{"compound": "C15 ZrZn2", "space_group": "Fd-3m", "method": "optB86b-vdW", "formation energy [eV per atom]": -0.31, "measured": "formation enthalpy = -148 kJ/mol (298 K)"}
{"compound": "monoclinic copper difluoride", "space_group": "No. 14", "method": "LAK", "formation energy [eV per atom]": -2.09, "measured": "formation enthalpy = -540 kJ/mol (298 K)"}
{"compound": "monoclinic caustic potash", "space_group": "No. 14", "method": "MS2", "formation energy [eV per atom]": -1.33, "measured": "KOH (P21/m): formation enthalpy = -101.4 kcal/mol (298 K)"}
{"compound": "triclinic Nb2 S11 Tl4", "space_group": "No. 2", "method": "MS2", "formation energy [eV per atom]": -0.58}
{"compound": "chalcopyrite CdGeP2", "space_group": "I-42d", "method": "r2SCAN0", "formation energy [eV per atom]": -0.20, "measured": "formation enthalpy = -97.2 kJ/mol"}
{"compound": "tetragonal Au1 Hf1", "space_group": "No. 129", "method": "vdW-DF3-opt2", "formation energy [eV per atom]": -0.57}
{"compound": "Ag7PbP3S12", "space_group": "P21/c", "method": "r2SCAN+D3", "formation energy [eV per atom]": -0.30}
{"compound": "monoclinic calcium aluminum silicon nitride", "space_group": "No. 9", "method": "DFT (LDA)", "formation energy [eV per atom]": -1.64}
{"compound": "Ta₄AlC₃ MAX phase", "method": "r2SCAN+rVV10, corrected for spin-orbit coupling", "formation energy [eV per atom]": -0.68}
{"compound": "hexagonal Ba3 Mg1 O9 Sb2", "space_group": "No. 194", "method": "r2SCAN+D3", "formation energy [eV per atom]": -2.59}
{"compound": "α-dysprosium sesquisulfide", "method": "BEEF-vdW", "formation energy [eV per atom]": -2.11}
{"compound": "monoclinic Ba2 O11 Te2 V2", "space_group": "No. 11", "method": "r2SCAN+rVV10", "formation energy [eV per atom]": -2.39}
{"compound": "monoclinic TlGaSe2", "space_group": "C2/c", "method": "AM05", "remark": "it relaxed far from the starting structure", "formation energy [eV per atom]": -0.55}
{"compound": "gahnite (zinc aluminate)", "method": "rev-vdW-DF2", "formation energy [eV per atom]": -2.81, "measured": "formation enthalpy = -493.6 kcal/mol, or -3.058 eV/atom (gahnite, 298 K)"}
{"compound": "cubic strontium metagermanate", "space_group": "No. 221", "method": "PBE0", "formation energy [eV per atom]": -2.28}
{"compound": "pyromorphite (lead chloride phosphate)", "method": "PBE+D3", "formation energy [eV per atom]": -1.92}
{"compound": "β-potassium tetrahydridoborate", "system": "geometry: r2SCAN", "method": "RPA", "formation energy [eV per atom]": -0.44, "measured": "KBH4 (Fm-3m): formation enthalpy = -220 kJ/mol"}
{"compound": "orthorhombic Cu2 Y1", "space_group": "No. 74", "method": "DFT-HSE06", "formation energy [eV per atom]": -0.23}
{"compound": "trigonal Cd2 Sb2 Sr1", "space_group": "No. 164", "method": "HSE06+D3", "formation energy [eV per atom]": -0.61}
{"compound": "double perovskite barium nickel tungstate", "method": "revPBE+D3", "formation energy [eV per atom]": -2.28}
{"compound": "monoclinic sodium nickel dioxide", "method": "r2SCAN+U", "formation energy [eV per atom]": -1.36}
{"compound": "pyrite-type RuS2", "space_group": "Pa-3", "method": "DFT-r2SCAN", "formation energy [eV per atom]": -0.70, "measured": "formation enthalpy = -48.1 kcal/mol (298 K)"}
{"compound": "CuV2S4", "space_group": "Fd-3m", "method": "r2SCAN+D3", "formation energy [eV per atom]": -0.99}
{"compound": "tetragonal cadmium silicon diphosphide", "space_group": "No. 122", "method": "SCAN", "formation energy [eV per atom]": -0.28, "measured": "formation enthalpy = -108.8 kJ/mol"}